DFT results

r2SCAN run on Nb5Cr (Cmmm), at 15 GPa finished: V/N = 15.8 Å³/atom